| compound | symmetry | case | method | ionization potential [eV] |
|---|---|---|---|---|
| monoclinic Cs$_{3}$TlSb$_{2}$ | C2/m, No. 12 | (101) slab | DFT-r2SCAN | 2.64 |